Calculated properties

Within RPBE//r2SCAN+rVV10, a neutral Al atom on Si's site in clean silicon (001) 2×1 surface under an equibiaxial in-plane strain of +1.5% (lateral cell area of 2.44 nm²) (remark: r2SCAN+rVV10 missed its lab check; a bare dimer is flat rather than buckled in some state; includes a rearrangement of the surface; may include the trapping of the dopant's carrier; on this stretched face a flat dimer may be lower) is found to have a segregation energy from the ninth to the fourth atomic layer (under a dimer row), negative if favourable of -0.10 eV.